Calculated properties

the gas-phase reaction HF + Si(OH)3(Si(OH)3) → SiH(OH)3 + SiF(OH)3 (second reactant: a molecular model of an oxygen vacancy, which is an Si-Si bond; surface modeled: silica) was studied in transition-state theory with Eckart tunneling on CCSD(T)//ωB97X-D3(BJ) (remark: not checked against measurements), where its log10 k at 100 °C (high-pressure limit, k in cm³ molecule⁻¹ s⁻¹) equals -30.3, its log10 k at 200 °C (high-pressure limit, k in cm³ molecule⁻¹ s⁻¹) equals -26.8, its log10 k at 300 °C (high-pressure limit, k in cm³ molecule⁻¹ s⁻¹) equals -24.5 and its log10 k at 400 °C (high-pressure limit, k in cm³ molecule⁻¹ s⁻¹) equals -22.8.

the gas-phase reaction MoO2Br2 + Si(OCH3)(OSiH3)3 → MoO2(OSi(OSiH3)3)Br + CH3Br (second reactant: a molecular model of a methoxy group; surface modeled: silica) was studied in transition-state theory with Eckart tunneling on ωB97M-V//ωB97X-D3(BJ) (remark: not checked against measurements), where its log10 k at 100 °C (high-pressure limit, k in cm³ molecule⁻¹ s⁻¹) equals -44.4, its log10 k at 200 °C (high-pressure limit, k in cm³ molecule⁻¹ s⁻¹) equals -38.7, its log10 k at 300 °C (high-pressure limit, k in cm³ molecule⁻¹ s⁻¹) equals -34.9 and its log10 k at 400 °C (high-pressure limit, k in cm³ molecule⁻¹ s⁻¹) equals -32.1.

the gas-phase protolysis MoH2Cp2 + HCOOH → MoH(HCOO)Cp2 + H2 was studied in transition-state theory with Eckart tunneling on PBE0-D3(BJ)//ωB97X-D3(BJ) (remark: the same calculation in ωB97M-V missed its lab check on rates), where its log10 k at 100 °C (high-pressure limit, k in cm³ molecule⁻¹ s⁻¹) equals -33.8, its log10 k at 200 °C (high-pressure limit, k in cm³ molecule⁻¹ s⁻¹) equals -29.6, its log10 k at 300 °C (high-pressure limit, k in cm³ molecule⁻¹ s⁻¹) equals -26.8 and its log10 k at 400 °C (high-pressure limit, k in cm³ molecule⁻¹ s⁻¹) equals -24.8.

Within transition-state theory with Eckart tunneling on r2SCAN-D4//ωB97X-D3(BJ), the gas-phase ligand exchange TiF4 + Al(C2H5)3 → Ti(C2H5)F3 + Al(C2H5)2F (remark: not checked against measurements; overstated, as the saddle lies below the reactants) is found to have a log10 k at 100 °C (high-pressure limit, k in cm³ molecule⁻¹ s⁻¹) of -9.6, a log10 k at 200 °C (high-pressure limit, k in cm³ molecule⁻¹ s⁻¹) of -10.0, a log10 k at 300 °C (high-pressure limit, k in cm³ molecule⁻¹ s⁻¹) of -10.7 and a log10 k at 400 °C (high-pressure limit, k in cm³ molecule⁻¹ s⁻¹) of -11.2.

Within transition-state theory with Eckart tunneling on CCSD(T)//ωB97X-D3(BJ), the gas-phase reaction CH3CH2OH + cyclo[NHSiH2NHSiH2] → CH3CH2OSiH2NHSiH2NH2 (second reactant: a molecular model of a silazane ring of two Si; surface modeled: silicon nitride) (remark: not checked against measurements; a structure keeps a stray imaginary mode) is found to have a log10 k at 100 °C (high-pressure limit, k in cm³ molecule⁻¹ s⁻¹) of -20.2, a log10 k at 200 °C (high-pressure limit, k in cm³ molecule⁻¹ s⁻¹) of -19.2, a log10 k at 300 °C (high-pressure limit, k in cm³ molecule⁻¹ s⁻¹) of -18.4 and a log10 k at 400 °C (high-pressure limit, k in cm³ molecule⁻¹ s⁻¹) of -17.9.

the gas-phase reaction MoF5 + HCl → MoClF4 + HF was studied in transition-state theory with Eckart tunneling on r2SCAN-D4//ωB97X-D3(BJ) (remark: the same calculation in ωB97M-V missed its lab check on rates), where its log10 k at 100 °C (high-pressure limit, k in cm³ molecule⁻¹ s⁻¹) equals -12.6, its log10 k at 200 °C (high-pressure limit, k in cm³ molecule⁻¹ s⁻¹) equals -12.8, its log10 k at 300 °C (high-pressure limit, k in cm³ molecule⁻¹ s⁻¹) equals -12.8 and its log10 k at 400 °C (high-pressure limit, k in cm³ molecule⁻¹ s⁻¹) equals -12.9.

the gas-phase ligand exchange Pt(acac)2 + SiH2Cl2 → Pt(acac)Cl + SiH2ClOC(CH3)(CHC(CH3)(O)) (acac: acetylacetonate) was studied in transition-state theory with Eckart tunneling on PW6B95-D3(BJ)//ωB97X-D3(BJ) (remark: not checked against measurements), where its log10 k at 100 °C (high-pressure limit, k in cm³ molecule⁻¹ s⁻¹) equals -30.1, its log10 k at 200 °C (high-pressure limit, k in cm³ molecule⁻¹ s⁻¹) equals -26.9, its log10 k at 300 °C (high-pressure limit, k in cm³ molecule⁻¹ s⁻¹) equals -24.8 and its log10 k at 400 °C (high-pressure limit, k in cm³ molecule⁻¹ s⁻¹) equals -23.3.

Within transition-state theory with Eckart tunneling on r2SCAN-D4//ωB97X-D3(BJ), the gas-phase reaction MoF6 + HCl → MoClF5 + HF (remark: the same calculation in ωB97M-V missed its lab check on rates; part of the path wasn't followed, so the barrier may be higher) is found to have a log10 k at 100 °C (high-pressure limit, k in cm³ molecule⁻¹ s⁻¹) of -23.9, a log10 k at 200 °C (high-pressure limit, k in cm³ molecule⁻¹ s⁻¹) of -21.5, a log10 k at 300 °C (high-pressure limit, k in cm³ molecule⁻¹ s⁻¹) of -20.0 and a log10 k at 400 °C (high-pressure limit, k in cm³ molecule⁻¹ s⁻¹) of -18.8.

the gas-phase abstraction Co(tmeda)Cl2 + H → Co(CH3N(CH2)CH2CH2N(CH3)CH3)Cl2 + H2 (tmeda: tetramethylethylenediamine) was studied in transition-state theory with Eckart tunneling on r2SCAN-D4//ωB97X-D3(BJ) (remark: not checked against measurements; spin-contaminated), where its log10 k at 100 °C (high-pressure limit, k in cm³ molecule⁻¹ s⁻¹) equals -11.0, its log10 k at 200 °C (high-pressure limit, k in cm³ molecule⁻¹ s⁻¹) equals -11.2, its log10 k at 300 °C (high-pressure limit, k in cm³ molecule⁻¹ s⁻¹) equals -11.2 and its log10 k at 400 °C (high-pressure limit, k in cm³ molecule⁻¹ s⁻¹) equals -11.3.

Within transition-state theory with Eckart tunneling on PBE0-D3(BJ)//ωB97X-D3(BJ), the gas-phase silylation ScCp3 + SiH4 → Sc(SiH3)Cp2 + CpH (remark: not checked against measurements) is found to have a log10 k at 100 °C (high-pressure limit, k in cm³ molecule⁻¹ s⁻¹) of -24.3, a log10 k at 200 °C (high-pressure limit, k in cm³ molecule⁻¹ s⁻¹) of -21.9, a log10 k at 300 °C (high-pressure limit, k in cm³ molecule⁻¹ s⁻¹) of -20.3 and a log10 k at 400 °C (high-pressure limit, k in cm³ molecule⁻¹ s⁻¹) of -19.1.

SiH2Cl2 + CH3 → SiH2Cl + CH3Cl (abstraction, gas phase) was studied in transition-state theory with Eckart tunneling on ωB97M-V//ωB97X-D3(BJ), where its log10 k at 100 °C (high-pressure limit, k in cm³ molecule⁻¹ s⁻¹) equals -31.6, its log10 k at 200 °C (high-pressure limit, k in cm³ molecule⁻¹ s⁻¹) equals -27.4, its log10 k at 300 °C (high-pressure limit, k in cm³ molecule⁻¹ s⁻¹) equals -24.7 and its log10 k at 400 °C (high-pressure limit, k in cm³ molecule⁻¹ s⁻¹) equals -22.7.

the gas-phase formation of Rh(SiHCl2)(PF3)2 and HCl from RhCl(PF3)2 and SiH2Cl2 by silylation was studied in transition-state theory with Eckart tunneling on PW6B95-D3(BJ)//ωB97X-D3(BJ) (remark: not checked against measurements; overstated, as the saddle lies below the reactants), where its log10 k at 100 °C (high-pressure limit, k in cm³ molecule⁻¹ s⁻¹) equals -14.4, its log10 k at 200 °C (high-pressure limit, k in cm³ molecule⁻¹ s⁻¹) equals -14.5, its log10 k at 300 °C (high-pressure limit, k in cm³ molecule⁻¹ s⁻¹) equals -14.6 and its log10 k at 400 °C (high-pressure limit, k in cm³ molecule⁻¹ s⁻¹) equals -14.6.

the gas-phase ligand exchange MoF6 + SiH2Cl2 → MoHF5 + SiHCl2F was studied in transition-state theory with Eckart tunneling on CCSD(T)//ωB97X-D3(BJ) (remark: not checked against measurements; its basis overbinds saddles with such heavy atoms, so the barrier is probably too low), where its log10 k at 100 °C (high-pressure limit, k in cm³ molecule⁻¹ s⁻¹) equals -27.0, its log10 k at 200 °C (high-pressure limit, k in cm³ molecule⁻¹ s⁻¹) equals -24.4, its log10 k at 300 °C (high-pressure limit, k in cm³ molecule⁻¹ s⁻¹) equals -22.7 and its log10 k at 400 °C (high-pressure limit, k in cm³ molecule⁻¹ s⁻¹) equals -21.5.

the gas-phase oxidative addition Ru(C2H5)Cp(CO) + Si2H6 → Ru(C2H5)(SiH3)2Cp(CO) was studied in transition-state theory with Eckart tunneling on PW6B95-D3(BJ)//ωB97X-D3(BJ) (remark: the same calculation in ωB97M-V missed its lab check on rates; may be far slower at low pressure), where its log10 k at 100 °C (high-pressure limit, k in cm³ molecule⁻¹ s⁻¹) equals -20.7, its log10 k at 200 °C (high-pressure limit, k in cm³ molecule⁻¹ s⁻¹) equals -19.4, its log10 k at 300 °C (high-pressure limit, k in cm³ molecule⁻¹ s⁻¹) equals -18.6 and its log10 k at 400 °C (high-pressure limit, k in cm³ molecule⁻¹ s⁻¹) equals -18.0.

Within transition-state theory with Eckart tunneling on PW6B95-D3(BJ)//ωB97X-D3(BJ), the gas-phase protolysis MoOF4 + N2H4 → MoO(NH2NH)F3 + HF (remark: the same calculation in ωB97M-V missed its lab check on rates) is found to have a log10 k at 100 °C (high-pressure limit, k in cm³ molecule⁻¹ s⁻¹) of -14.3, a log10 k at 200 °C (high-pressure limit, k in cm³ molecule⁻¹ s⁻¹) of -14.4, a log10 k at 300 °C (high-pressure limit, k in cm³ molecule⁻¹ s⁻¹) of -14.4 and a log10 k at 400 °C (high-pressure limit, k in cm³ molecule⁻¹ s⁻¹) of -14.4.

Within transition-state theory with Eckart tunneling on ωB97M-V//ωB97X-D3(BJ), the gas-phase abstraction Ru(C6H6)(chd) + H → Ru(cyclo[CH2CHCHCHCHCH])(C6H6) + H2 (chd: 1,3-cyclohexadiene) (remark: not checked against measurements) is found to have a log10 k at 100 °C (high-pressure limit, k in cm³ molecule⁻¹ s⁻¹) of -13.2, a log10 k at 200 °C (high-pressure limit, k in cm³ molecule⁻¹ s⁻¹) of -12.8, a log10 k at 300 °C (high-pressure limit, k in cm³ molecule⁻¹ s⁻¹) of -12.5 and a log10 k at 400 °C (high-pressure limit, k in cm³ molecule⁻¹ s⁻¹) of -12.2.